First-principles data

Formula & System & Method & Remark & ΔE$_{seg}$ from a substitutional site in bulk CuAl$_{2}$ (negative = attractive) [eV] \\
\hline
Si on a Cu site at the Σ5 (310)[001] symmetric tilt grain boundary of θ-phase CuAl$_{2}$ & on a Cu site at a distance of 2.0 Å from the grain boundary plane, 1 solute atom per 0.91 nm² of boundary & r2SCAN meta-GGA & not checked against measurements & -0.03 \\